Simulation summary

Task: estimate the DFT-LDA result for CuAu-ordered CuInS2 in P-4m2 (+3% biaxial strain in the (110) plane).
Answer: frequency of the lowest Γ-point optical mode (negative values denote imaginary frequencies) 68.02 cm-1

Q: What does DFT (PBEsol) give for AgHg2InTe4 in #121?
A: The second-order elastic constant C44 is 20.46 GPa, the maximum zone-centre vibrational frequency of the computational cell is 160.8 cm-1, the Poisson's ratio from the Hill-averaged bulk and shear moduli is 0.352, the vL (polycrystal) is 2.987 km/s, the shear sound speed (polycrystalline) is 1.429 km/s and the Debye characteristic temperature from elastic data is 148.0 K.

Task: estimate the DFT (PBEsol) result for HfIr2B2 in #139 (remark: without LO-TO splitting).
Answer: highest phonon wavenumber at q = 0 (without LO–TO splitting) 618 cm-1

Task: estimate the HSE06 hybrid DFT result for K2CaPbBr6 in #146.
Answer: ρ 3.587 g/cc, average nearest-neighbour interatomic distance 3.001 angstrom, a 7.974 angstrom, unit-cell edge length c 20.30 angstrom and ⟨dNN⟩ (K site, 6-fold coordination) 3.355 angstrom